DFT results

La4Cu2Te3 in C2/m
functional: PBEsol
net magnetic moment μ: 0.00 μ_B/atom

Si2O3 in R-3
functional: r2SCAN+rVV10
net magnetic moment μ: 0.00 μ_B/atom

P-Cu2WS4
functional: r2SCAN
net magnetic moment μ: 0.00 μ_B/atom

Zr2CoSb2 in F-43m
functional: r2SCAN
net magnetic moment μ: 0.00 μ_B/atom

In2IBr in Amm2
functional: r2SCAN+rVV10
net magnetic moment μ: 0.00 μ_B/atom

Cs3SbS4 in Pnma
functional: r2SCAN
net magnetic moment μ: 0.00 μ_B/atom

Y13HfGe7Se7 in R3
functional: HSE06
net magnetic moment μ: 0.00 μ_B/atom

VW12Pb in P4/nmm
functional: r2SCAN
remark: the magnetic order is undecided
net magnetic moment μ: 0.05 μ_B/atom

LuWO4 in P2/c
functional: r2SCAN+U+rVV10
net magnetic moment μ: 0.00 μ_B/atom

Mn3Re2O10 in R-3m
functional: r2SCAN+rVV10
net magnetic moment μ: 0.00 μ_B/atom

WRe in C2/m
functional: r2SCAN
net magnetic moment μ: 0.00 μ_B/atom

Tl23Cd(P2O7)6 in R3
functional: r2SCAN
net magnetic moment μ: 0.00 μ_B/atom